DFT results

| Formula | Symmetry | Case | Method | Remark | Result |
|---|---|---|---|---|---|
| N2OSi2 | Cmc21, #36 | scandium at the silicon position (Sc_{Si}) | DD-RSH-CAM | further charges may be stable | (0/−) defect level above the top of the valence band 2.00 eV; (0/−) defect level below the bottom of the conduction band 6.13 eV |
| orthorhombic CaO3Ti | Pnma, #62 | lanthanum at the calcium position (La_{Ca}) | r²SCAN with HSE06 band edges | further charges may be stable; By its imaginary polar vibration the perfect crystal would distort at 0 K, and these numbers are for the undistorted form | (+/0) defect level above the top of the valence band 3.92 eV; (+/0) defect level below the bottom of the conduction band 0.00 eV |